Computed values

titanium nitride in Fm$\bar{3}$m, Cu substituting for Ti | PBEsol on r2SCAN geometries (remark: not checked against measurements) | dissolution energy of Cu with elemental bulk Cu and Ti as reference states 4.89 eV
hydrogenated amorphous silicon carbonitride (SiCN:H) with 21% H (modelled as Si46N32C26H28), one Ar atom, at one cell's lowest site, centred 2.08 Å from the nearest atom of the undisturbed glass, closest contact Ar to H 2.59 Å | r2SCAN on r2SCAN+rVV10 geometries (remark: not checked against measurements; the glass is a bond-switching model; bonds of the glass change) | solution energy (relative to the free gas, negative if bound) 0.09 eV
tungsten in Im$\bar{3}$m, bound vacancy–nitrogen pair, nitrogen uptake from gaseous N$_{2}$ at a site bordered by 5 W, counting the cost of creating the vacancy | r2SCAN+rVV10 on rescaled r2SCAN geometries (remark: not checked against measurements) | solution energy without ZPE correction 2.41 eV | solution energy with zero-point vibrational energy (ZPVE) evaluated at the r2SCAN level 2.43 eV
scandium trialuminide in Pm$\bar{3}$m, Ga substituting for Al | optB86b-vdW on r2SCAN geometries (remark: not checked against measurements) | dissolution energy of Ga with elemental bulk Ga and Al as reference states -0.06 eV